InGa₂AlN₂As₂ (No. 6) was studied in r²SCAN (remark: without LO-TO splitting), where its highest phonon wavenumber at q = 0 (without LO–TO splitting) equals 524 1/cm. Within r²SCAN, Al₄PBiSb₂ (No. 115) (remark: without LO-TO splitting) is found to have a highest phonon wavenumber at q = 0 (without LO–TO splitting) of 378 1/cm. Within EAM (force field), W₂Cu (No. 69) (remark: doubtful: it relaxed to a cell whose proportions differ from the given one's by over 8%; without LO-TO splitting) is found to have a highest phonon wavenumber at q = 0 (without LO–TO splitting) of 227 1/cm. Within GFN1-xTB (tight binding), In₃P₂ (No. 166) (remark: without LO-TO splitting) is found to have a highest phonon wavenumber at q = 0 (without LO–TO splitting) of 283 1/cm. Within PET-OMat-S+D3(BJ) (machine-learned potential), ZnHg₅Se₂Te₄ (No. 8) (at 2 GPa) (remark: without LO-TO splitting) is found to have a highest phonon wavenumber at q = 0 (without LO–TO splitting) of 186 1/cm. Within PET-OMat-S (machine-learned potential), HfTi₂Zn₃ (No. 164) (remark: without LO-TO splitting) is found to have a highest phonon wavenumber at q = 0 (without LO–TO splitting) of 259 1/cm. Sn₃GeSi (No. 160) was studied in SevenNet-l3i5 (machine-learned potential) (remark: without LO-TO splitting), where its highest phonon wavenumber at q = 0 (without LO–TO splitting) equals 318 1/cm. IrCoGeSi (No. 31) was studied in GGA-PBEsol (remark: without LO-TO splitting), where its highest phonon wavenumber at q = 0 (without LO–TO splitting) equals 460 1/cm. Within rVV10, NaSbS₃ (No. 36) (remark: without LO-TO splitting) is found to have a highest phonon wavenumber at q = 0 (without LO–TO splitting) of 315 1/cm. GeSbTe₃ (No. 160) (-1.6% uniaxial strain parallel to [11̄00]) was studied in DFT-LDA (remark: without LO-TO splitting), where its highest phonon wavenumber at q = 0 (without LO–TO splitting) equals 188 1/cm. InGa₄P₃Sb₂ (No. 160) ((0001) in-plane biaxial strain of +3%, no out-of-plane cell relaxation) was studied in GGA-PBEsol (remark: doubtful: differences from other cells or methods may come from unequal k-meshes, smearings or other settings; without LO-TO splitting), where its highest phonon wavenumber at q = 0 (without LO–TO splitting) equals 339 1/cm. Within GGA-PBEsol, HP-Bi₂O₃ (No. 159) ((101̄0)-plane biaxial strain: +0.8%) (remark: without LO-TO splitting) is found to have a highest phonon wavenumber at q = 0 (without LO–TO splitting) of 540 1/cm. Cu₂CdTiS₂Se₂ (No. 42) (lattice fixed to that of Cu₂ZnTiS₂Se₂) was studied in PET-OMat-S+D3(BJ) (machine-learned potential) (remark: without LO-TO splitting), where its highest phonon wavenumber at q = 0 (without LO–TO splitting) equals 440 1/cm. Within r²SCAN+D3(BJ), KNaAu2Te2 (Amm2) (remark: without LO-TO splitting) is found to have a highest phonon wavenumber at q = 0 (without LO–TO splitting) of 194 1/cm. Within r²SCAN, ScGaZnO₄ (No. 160) ((0001)-plane biaxial strain: -0.75%) (remark: without LO-TO splitting) is found to have a highest phonon wavenumber at q = 0 (without LO–TO splitting) of 666 1/cm. In₂Ga₅P₃As₄ (No. 160) was studied in PET-OMAD-S (machine-learned potential) (remark: without LO-TO splitting), where its highest phonon wavenumber at q = 0 (without LO–TO splitting) equals 351 1/cm. GaAlNAs (No. 115) was studied in r²SCAN (remark: without LO-TO splitting), where its highest phonon wavenumber at q = 0 (without LO–TO splitting) equals 565 1/cm. Within PET-OMat-S (machine-learned potential), Ca₂Zn₃Se₃TeS (No. 8) (remark: without LO-TO splitting) is found to have a highest phonon wavenumber at q = 0 (without LO–TO splitting) of 323 1/cm. Within GGA-PBEsol, Cd₂Mg₂SSe₃ (No. 38) (remark: without LO-TO splitting) is found to have a highest phonon wavenumber at q = 0 (without LO–TO splitting) of 316 1/cm. PdZn₂ (No. 225) was studied in DFT-LDA (remark: without LO-TO splitting), where its highest phonon wavenumber at q = 0 (without LO–TO splitting) equals 201 1/cm. LuGeBi (No. 63) was studied in r²SCAN (remark: without LO-TO splitting), where its highest phonon wavenumber at q = 0 (without LO–TO splitting) equals 174 1/cm. Within rVV10, CuSeO3 (P-1) (at 6 GPa) (remark: not the ground state; without LO-TO splitting) is found to have a highest phonon wavenumber at q = 0 (without LO–TO splitting) of 734 1/cm. Within GGA-PBEsol, Au2Al2SeS3 (C2) (on the lattice of Ag2Al2SeS3) (remark: without LO-TO splitting) is found to have a highest phonon wavenumber at q = 0 (without LO–TO splitting) of 410 1/cm. CsIrSe₂ (No. 164) (lattice fixed to that of CsIrS₂) was studied in GGA-PBEsol (remark: without LO-TO splitting), where its highest phonon wavenumber at q = 0 (without LO–TO splitting) equals 250 1/cm. Within GGA-PBEsol, Ba₂N (No. 129) (lattice fixed to that of Ba₂O) (remark: without LO-TO splitting) is found to have a highest phonon wavenumber at q = 0 (without LO–TO splitting) of 508 1/cm. Within GGA-PBEsol, InGaAsSb (No. 25) (under uniaxial strain of -4.5% in the [100] direction, other dimensions fixed) (remark: without LO-TO splitting) is found to have a highest phonon wavenumber at q = 0 (without LO–TO splitting) of 246 1/cm. La₂Ge₂Te (No. 166) was studied in HSE (remark: without LO-TO splitting), where its highest phonon wavenumber at q = 0 (without LO–TO splitting) equals 166 1/cm. L12 Pt₃Ag (under uniaxial strain of +1.6% in the [001] direction, other dimensions fixed) was studied in rVV10 (remark: without LO-TO splitting), where its highest phonon wavenumber at q = 0 (without LO–TO splitting) equals 182 1/cm. Within r²SCAN, CsK₃S₂ (No. 115) (remark: without LO-TO splitting) is found to have a highest phonon wavenumber at q = 0 (without LO–TO splitting) of 185 1/cm. Ag₂Te₂Se (No. 12) ([100]–[010] shear strain: +1.2%) was studied in HSE (remark: without LO-TO splitting), where its highest phonon wavenumber at q = 0 (without LO–TO splitting) equals 201 1/cm. Within PET-OMat-S (machine-learned potential), Al6N5As (P31m) (remark: without LO-TO splitting) is found to have a highest phonon wavenumber at q = 0 (without LO–TO splitting) of 694 1/cm. Within PET-OMat-S (machine-learned potential), AuGeSb (No. 156) (lattice fixed to that of AuGeAs) (remark: doubtful: it relaxed to a cell whose proportions differ from the given one's by over 8%; without LO-TO splitting) is found to have a highest phonon wavenumber at q = 0 (without LO–TO splitting) of 170 1/cm.